Calculated properties

We ran DFT-r2SCAN on CrMoN2 in P-3m1 (P-3m1 order with 62% unlike pairs) (remark: doubtful: the cells may differ in a second way, such as a distortion that only some of them made, so their differences needn't come from the stated change) and found that its electronic density of states near the Fermi level (within about 0.4 eV) is 0.517 states/eV per atom. When ordered W0.5Mo0.5TaS4 in P3m1 (at 2 GPa) is calculated with rev-vdW-DF2, the electronic density of states near the Fermi level (within about 0.4 eV) is 0.316 states/eV per atom.